{"compound": "TiTa2NiAl8", "space_group": "No. 69", "system": "Fmmm order with 80% unlike pairs", "method": "PET-OMat-S (machine-learned potential)", "ΔE vs. Pmm2 order [meV per atom]": 37.63}
{"compound": "ordered InAs0.25Sb0.75", "space_group": "No. 7", "method": "r2SCAN", "ΔE vs. Pmm2 order [meV per atom]": 0.025}
{"compound": "In4N2PAs", "space_group": "No. 38", "method": "LDA", "remark": "doubtful: it includes the strain energy of another functional's geometry", "ΔE vs. Pmm2 order [meV per atom]": -17.34}
{"compound": "AgGa3AsPSe2", "space_group": "No. 3", "system": "P2 order", "method": "OFR2", "remark": "doubtful: it includes the strain energy of another functional's geometry", "ΔE vs. Pmm2 order [meV per atom]": -1.468}
{"compound": "GaInPAs", "space_group": "Ima2", "method": "MACE-MPA-0 (machine-learned potential)", "ΔE vs. Pmm2 order [meV per atom]": 6.598}
{"compound": "Mg2CdSnSe4", "space_group": "No. 69", "method": "HSE06", "remark": "doubtful: it includes the strain energy of another functional's geometry", "ΔE vs. Pmm2 order [meV per atom]": 0.282}
{"compound": "CoRuNi2", "space_group": "No. 25", "system": "P4mm order", "method": "PET-OMat-S (machine-learned potential)", "ΔE vs. Pmm2 order [meV per atom]": 6.186}
{"compound": "BeZnSeTe", "space_group": "No. 119", "method": "WC", "remark": "doubtful: it includes the strain energy of another functional's geometry", "ΔE vs. Pmm2 order [meV per atom]": 6.281}